DFT results

Task: estimate the r2SCAN result for interstitial He at the C core of the Lomer edge dislocation in SiC (space group F-43m) (Burgers vector 1/2⟨110⟩, line along ⟨110⟩, glide plane (001), core structure: 5/7 ring, one defect per 12.3 Å of line) (remark: this method missed its lab check in Si; the crystal between the cell's cores is strongly sheared).
Answer: defect–dislocation interaction energy at defect charge q = 0, with attraction counted as positive 1.50 eV